Calculated properties

With PET-OMat-S (machine-learned potential), we obtain for AgNiSrGe [#129] a lowest zone-centre optic mode frequency (negative when imaginary) of 41.40 1/cm.
Calculations on neutral La_Co in Co4LaCaP4 [#123] (40-atom simulation cell) with GGA-PBEsol yield a density of electronic states g(E) within roughly 0.4 eV on either side of the Fermi level of 0.670 states/eV per atom, a spin polarization ratio near the Fermi energy of 5.11 %, a total magnetization of the cell of 3.641 μ_B and a largest local spin magnetic moment μ_spin of 0.549 μ_B.
Calculations on V substituting for Nb in SnNb2O6 [C2/c] (1 in 8) with GGA-PBEsol yield a substitution energy of 1.55 eV.
With r²SCAN, we obtain for Na_Ba in Nb5Ba2O9 [#123] (sublattice concentration 1/4) a density of electronic states g(E) within roughly 0.4 eV on either side of the Fermi level of 0.171 states/eV per atom.
With r²SCAN, we obtain for Rb_Ba (14-fold site) in SnBa5Ge2 [#69] (sublattice concentration 1/20) an a of 12.33 Å, a b-axis length of 12.33 Å, a c lattice constant of 16.95 Å, an average distance from the dopant site to its 14 nearest neighbors of 3.881 Å and a ΔV_atom/V_atom of 0.194 %.
Calculations on Hf_Nb in NbS [#156] (sublattice concentration 1/18) with rev-vdW-DF2 yield a density of electronic states g(E) within roughly 0.4 eV on either side of the Fermi level of 0.595 states/eV per atom.
With GGA-PBEsol, we obtain for neutral v_Pt (10-fold site) in Ni5Pt3GeSi3 [#6] (24-atom supercell, referenced to the pure elements) (remark: doubtful: a label or description may not fit the structure that was computed) a ΔE_f of 1.26 eV.
With HSE, we obtain for ordered AgAlSe0.5S1.5 [#5] a Debye temperature derived from elastic moduli of 271.3 K.
Calculations on neutral v_O in Au2BaO2 [#141] (30-atom supercell, referenced to the pure elements) with r²SCAN yield a ΔE_f of 2.34 eV.
Calculations on the (11-20) surface of Sc2N [R-3m] (9.6 Å film) with HSE (remark: doubtful: it includes the strain energy of another functional's geometry) yield an E_surf of 1.73 J/m².
With GGA-PBEsol, we obtain for Co4HfGe6 [#121] (remark: without LO-TO splitting) a highest phonon wavenumber at q = 0 (without LO–TO splitting) of 340 1/cm.
With HSE, we obtain for Sc5SiSe3S [#8] a cell volume per atom of 19.7 A^3/atom.